r2SCAN+D3(BJ) gives Ag6TaNbS8 (P-4m2) a formation energy of -0.57 eV per atom. mBEEF predicts that Mn2RhB2 (Cmmm) has a formation energy of -0.38 eV per atom.